| compound | space group | case | method | result |
|---|---|---|---|---|
| K2AuBi | Cmcm | - | r2SCAN meta-GGA | energy of formation -0.53 eV/atom |
| BaAl4 | I4/mmm | - | GGA-PBEsol | net moment 0.00 μB/atom |
| TlAgZn14S16 | P-4m2 | - | r2SCANh | volume 20.3 Å³/atom |
| Cs2Li2SeS | Pmma | - | HSE06 hybrid DFT | net moment 0.00 μB/atom |
| SmBS3 | Pna21 | (100) surface | r2SCAN meta-GGA | surface energy 0.44 J/m2 |
| Ba3GeI2 | C2/m | - | r2SCAN+rVV10 | bulk modulus 22 GPa |
| Pb4Fe3O8Cl | P4/mbm | - | r2SCAN+U | net moment 0.00 μB/atom |
| Ir2Pt2Cu | R-3m | - | r2SCAN meta-GGA | volume 14.2 Å³/atom |